a-GaZnO (Ga:Zn = 1:5), Zn atom (bonded to 4 O; 3.51 Å from the defect) at an O vacancy (charge +2; the missing O was bonded to 4 Zn; nearest metals Zn at 2.1 Å, Zn at 2.6 Å, Zn at 2.7 Å, Zn at 2.8 Å and Zn at 3.4 Å)
functional: LAK on r²SCAN geometries
remark: such values missed their lab check; a learned potential made the glass
⁶⁷Zn quadrupole coupling C_Q (eQV_zz/h): 12.4 MHz

a-InZnO (In:Zn = 1:2), Zn atom (bonded to 3 O and 1 H; to 4 O without the defect; 1.80 Å from the defect) at an O vacancy holding two H (charge 0; as two H on metals; the missing O was bonded to 1 In and 3 Zn; nearest metals Zn at 1.9 Å, Zn at 2.0 Å, In at 2.1 Å, Zn at 2.7 Å and Zn at 2.9 Å)
functional: HSE06 on r²SCAN geometries
remark: such values missed their lab check; a learned potential made the glass
⁶⁷Zn quadrupole coupling C_Q (eQV_zz/h): -29.6 MHz

amorphous In-Zn oxide (In:Zn = 1:5), Zn atom (bonded to 3 O and 1 H; to 3 O without the defect; 1.68 Å from the defect) at interstitial H (charge -1; as H on metal; nearest metals Zn at 1.7 Å, Zn at 1.7 Å, Zn at 2.9 Å, Zn at 3.1 Å and Zn at 3.2 Å)
functional: r2SCAN
remark: such values missed their lab check; a learned potential made the glass; usually not the lowest form at this charge
⁶⁷Zn quadrupole coupling C_Q (eQV_zz/h): 18.8 MHz
asymmetry ηQ of the quadrupole coupling tensor: 0.70

amorphous Ga-Zn oxide (Ga:Zn = 1:2), Zn atom (bonded to 4 O at 1.91 to 2.03 Å), defect-free, quenched sample 7
functional: HSE06 on r²SCAN geometries
remark: such values missed their lab check; a learned potential made the glass; the sign means little, as η is near 1
⁶⁷Zn quadrupole coupling C_Q (eQV_zz/h): 21.1 MHz

amorphous oxide with a metal composition of In:Ga:Zn = 1:3:6, Zn atom (neighbours O at 1.93, 2.01 and 2.09 Å; H at 1.63 Å; nearest metal In at 3.14 Å; 1.63 Å from the defect) at an O vacancy holding one H (charge -1; as H on metal; the missing O was bonded to 4 Zn; nearest metals Zn at 1.6 Å, Zn at 1.8 Å, Zn at 1.8 Å, Zn at 2.3 Å and Zn at 3.1 Å)
functional: LAK on r²SCAN geometries
remark: such values missed their lab check; a learned potential made the glass; metals trap two of the electrons, and in HSE06 such forms are almost never as stable as charge +1
⁶⁷Zn quadrupole coupling C_Q (eQV_zz/h): -13.2 MHz
asymmetry ηQ of the quadrupole coupling tensor: 0.39